{"formula": "Hg3OCl4", "sg": "P213", "xc": "r2SCAN meta-GGA", "mean force-constant self-term for Hg [N/m]": 161, "mean force-constant self-term for O [N/m]": 213, "mean force-constant self-term for Cl [N/m]": 66}
{"formula": "BaSr5O6", "sg": "C2/m", "xc": "r2SCAN meta-GGA", "mean force-constant self-term for Ba [N/m]": 111, "mean force-constant self-term for Sr [N/m]": 115, "mean force-constant self-term for O [N/m]": 83}